TiCl4 adsorbed on amorphous TiO2 surface with an OH density of 4.1 nm⁻² (1.46 nm² surface unit cell) was studied in r2SCAN+rVV10 (remark: one patch of a glass that a learned potential made; the adsorbed molecule has a nearly broken bond), where its minimum interatomic distance between Ti of the adsorbed molecule and O of the substrate surface equals 2.02 Å, its minimum interatomic distance between Cl of the adsorbed molecule and Ti of the substrate surface equals 2.48 Å, its relative lengthening of the molecule's most elongated Ti-Cl bond upon adsorption equals 22 % and its net molecular charge in the adsorbed state (Bader partitioning) equals -0.09 e.